- Rb₃W₂Mo₄As₆ (space group I4/mmm): r²SCAN net magnetic moment μ 0.00 μB/atom
- BaPt (space group P6₃/mmc): r²SCAN net magnetic moment μ 0.00 μB/atom
- ThV₂Si₂ (space group I4/mmm): r²SCAN net magnetic moment μ 0.00 μB/atom
- LaPaIr₂ (space group Pmmn): r²SCAN net magnetic moment μ 0.00 μB/atom
- SrRhGa (space group P4/nmm): r²SCAN net magnetic moment μ 0.00 μB/atom
- ThPa₃As (space group I4/mmm): r²SCAN net magnetic moment μ 0.00 μB/atom
- LiOH (space group P4/nmm): r²SCAN net magnetic moment μ 0.00 μB/atom
- strontium-intercalated graphite (SrC₆): r2SCAN+rVV10 net magnetic moment μ 0.00 μB/atom